loss of one H atom from adsorbed COH to the Al/Ni-terminated NiAl(110) surface, leaving CO* and H* by rev-vdW-DF2 (remark: this method missed its lab check) => Ea from the adsorbed reactant 0.96 eV
fragmentation of surface-bound Mo(NH3)(CO)3 into surface-bound Mo(NH3)(CO)2 and CO on the (001) face of beta-Mo2N terminated by molybdenum and nitrogen by rev-vdW-DF2 (remark: this method missed its lab check; only an estimate, as no saddle converged) => Ea from the adsorbed reactant 0.24 eV